{"compound": "α-cristobalite SiO2(101) with 4.9 NH2 per nm²", "system": "reaction N-H* + Zr(NMe2)4 → N-Zr(NMe2)3* + HNMe2 (first ligand exchange), 1.63 nm² cell", "method": "r2SCAN+rVV10", "remark": "the surface is metastable, as it has a lower form", "Zr–N distance for the bond formed in the reaction, in the product [angstrom]": 2.07}
{"compound": "hydroxylated m-ZrO2(-111) with 4.5 bridging OH groups per nm²", "system": "reaction OH* + aniline → NHPh* + H2O (surface group's replacement), 1.33 nm² supercell", "method": "r2SCAN+rVV10", "remark": "the product isn't quite the equation's", "Zr–N distance for the bond formed in the reaction, in the product [angstrom]": 2.17}